Zr2TiPtSe8 [P2/m, #10], at 2 gigapascals
functional: rev-vdW-DF2
average volume per atom: 22 A^3/atom

Ti2Cr2C3 [C2/m, #12]
functional: DFT (PBEsol)
average volume per atom: 10 A^3/atom

Ir7Sn [Fm-3m]
functional: DFT (PBEsol)
average volume per atom: 15 A^3/atom

Na2AgAuSe2 [P-6m2, #187]
functional: HSE06 hybrid DFT
average volume per atom: 23 A^3/atom

NaBa2O6Br [Fm-3m]
functional: rSCAN
average volume per atom: 14 A^3/atom

C6H12S2 [P-1, #2]
functional: HSE06+D3
average volume per atom: 10 A^3/atom

In5GaP6 [C2/m]
functional: DFT (PBEsol)
average volume per atom: 20 A^3/atom

Al5H9 [I4mm, #107]
functional: r2SCAN+D3(BJ)
average volume per atom: 18 A^3/atom